RuAgZn2 in P4/mmm, on the lattice of RuCuZn2 / MACE-MPA-0 (machine-learned potential) (remark: without LO-TO splitting) / ω_max(Γ): 276 cm-1
Nb₂Ta₂GeSi in P4mm / MACE-MPA-0 (machine-learned potential) (remark: without LO-TO splitting) / ω_max(Γ): 374 cm-1
La₂HfO₅ in C2/c / r2SCAN (remark: without LO-TO splitting) / ω_max(Γ): 728 cm-1
Sr₂CdO₃ in I4/mmm, 16 GPa / PBEsol (remark: without LO-TO splitting) / ω_max(Γ): 543 cm-1
Ga₄Se₃S₅ in P1 / PBEsol (remark: without LO-TO splitting) / ω_max(Γ): 381 cm-1
Al₄SnSiTe₂ in I4̄, constrained to the Al₄SnSiSe₂ lattice / r2SCAN (remark: without LO-TO splitting) / ω_max(Γ): 493 cm-1
LaPdZn₂Al in Imm2 / MACE-MPA-0 (machine-learned potential) (remark: without LO-TO splitting) / ω_max(Γ): 218 cm-1
CaGeCl₄ in C2/m / r2SCAN+rVV10 (remark: without LO-TO splitting) / ω_max(Γ): 267 cm-1